First-principles data

Tl4SnSe4 [P2_1/c] was studied in Boltzmann equation in r2SCAN+rVV10, where its mean width of the phonons, as a share of their frequency, at 300 K by the Boltzmann equation in r2SCAN equals 8.62 %.

Within r2SCAN meta-GGA, Zr2InN [P63/mmc] is found to have a resistivity at 300 K of a square wire 8 nm wide in r2SCAN, with any correction for spin-orbit coupling of 47.8 μΩ cm, a Drude lifetime of the electrons at 300 K in r2SCAN, with any correction for spin-orbit coupling of 11.3 fs, a phonon-limited resistivity at 77 K by Ziman's formula in r2SCAN, with any correction for spin-orbit coupling of 3.95 μΩ cm, a plasma energy in r2SCAN, with any correction for spin-orbit coupling of 3.74 eV, a rise of the phonon-limited resistivity with temperature at 300 K in r2SCAN, with any correction for spin-orbit coupling of 0.393 % per K and a ratio of the highest to the lowest resistivity by direction in r2SCAN, with any correction for spin-orbit coupling of 1.14.